Simulation summary

## NbOClBr monolayer adopting the NbOI$_2$ structure, bridging Cl and Br alternating, metals dimerized across Cl, relaxed from a polar start
r2SCAN+rVV10 results
remark: not checked against measurements
shortest niobium–oxygen distance for 6-coordinate niobium: 1.82 Å
d$_{max}$(Nb–O) for 6-coordinated Nb: 2.05 Å
Nb-Cl distance for Nb with 6 neighbors: 2.45 Å
Nb-Br distance for Nb with 6 neighbors: 2.68 Å